Q: What does GGA-PBEsol give for MgCd3HgSeTe4 [P1]?
A: The ΔEf is -0.46 eV per atom.